Simulation summary

r²SCAN on HSE06 geometries gives strontium incorporated on the aluminum sublattice in w-aluminium nitride (charge +1, spin 1, about Cs symmetry) a spin population summed over all Al atoms of -0.01 electrons, a spin population summed over all N atoms of 1.90 electrons and a spin population summed over all Sr atoms of 0.10 electrons. HSE06 predicts that calcium incorporated on the aluminum sublattice neighboring carbon incorporated on the aluminum sublattice in corundum (aluminum(III) oxide) (charge +1, spin 1/2, about C1 symmetry) (remark: a lower, rearranged state exists) has a spin population summed over all Al atoms of 0.00 electrons, a spin population summed over all C atoms of 0.00 electrons, a spin population summed over all Ca atoms of 0.02 electrons and a spin population summed over all O atoms of 0.99 electrons.